Computed values

formula; functional; remark; result
Zn2PN3(100) on MgI2(0001); r2SCAN+rVV10 with HSE06 band edges; -; "VBO (Zn2PN3 − MgI2) 1.42 eV; CBO (Zn2PN3 − MgI2) 1.49 eV"
Hf2N2S(01-11) on Ba2PdF6(111); r2SCAN+rVV10 with HSE06 band edges; -; "VBO (Hf2N2S − Ba2PdF6) 2.64 eV; CBO (Hf2N2S − Ba2PdF6) 0.36 eV"
CdCl2(0001) on NaTmS2(0001); r2SCAN+rVV10 with HSE06 band edges; 4f levels left out; "VBO (CdCl2 − NaTmS2) -4.36 eV; CBO (CdCl2 − NaTmS2) -2.67 eV"
AlN(10-10) on RbErS2(10-11); r2SCAN+rVV10 with HSE06 band edges; 4f levels left out; "VBO (AlN − RbErS2) -0.87 eV; CBO (AlN − RbErS2) 1.61 eV"